Task: estimate the MACE-MPA-0 (machine-learned potential) result for ZrGe3O8 (space group Pmmm).
Answer: ΔHf -2.13 eV per atom

Task: estimate the r2SCAN+rVV10 result for NbAs2 (space group C2/m, No. 12) (remark: doubtful: it includes the strain energy of another functional's geometry).
Answer: ΔHf -0.62 eV per atom

Q: What does SevenNet-l3i5+D3(BJ) (machine-learned potential) give for Ta3Nb3Br16 (space group Cm)?
A: The ΔHf is -1.09 eV per atom.

Task: estimate the r²SCAN result for ordered Mg0.5Zn0.5Te (space group P3m1, No. 156) (remark: doubtful: it includes the strain energy of another functional's geometry).
Answer: ΔHf -0.78 eV per atom

Q: What does PET-OMat-S (machine-learned potential) give for TiHf2NbSi4 (space group Pmmm, No. 47)?
A: The ΔHf is -0.43 eV per atom.

Task: estimate the DFT-LDA result for Hf2CoPtSi4 (space group Pm, No. 6).
Answer: ΔHf -0.56 eV per atom

Task: estimate the SevenNet-0 (machine-learned potential) result for PdNiGe2 (space group P2_1/c, No. 14).
Answer: ΔHf -0.35 eV per atom

Task: estimate the GGA-PBE result for BiRuFe2O6 (space group R3, No. 146).
Answer: ΔHf -1.05 eV per atom

Q: What does GGA-PBEsol give for ZrSiGe2 (space group P3m1)?
A: The ΔHf is 0.35 eV per atom.

Task: estimate the GGA-PBE result for Mn2BiBr (space group P3m1, No. 156) (remark: doubtful).
Answer: ΔHf 0.18 eV per atom

Q: What does GGA-PBEsol give for GaBO2S (space group Ima2, No. 46)?
A: The ΔHf is -1.57 eV per atom.

Q: What does DFT-LDA give for ordered Ga0.2Al0.8P (space group Imm2, No. 44)?
A: The ΔHf is -0.57 eV per atom.

Task: estimate the r²SCAN result for ordered GaP0.375As0.625 (space group Amm2, No. 38).
Answer: ΔHf -0.48 eV per atom

Q: What does GGA-PBE give for Pr6IrNi6Ga16 (space group Fm-3m, No. 225)?
A: The ΔHf is -0.49 eV per atom.

Task: estimate the GGA-PBEsol result for TaWRh3Co3 (space group P-4m2, No. 115) (remark: doubtful: it includes the strain energy of another functional's geometry).
Answer: ΔHf -0.28 eV per atom

Q: What does PET-OMat-S (machine-learned potential) give for ScB2N3 (space group P3m1, No. 156)?
A: The ΔHf is -0.70 eV per atom.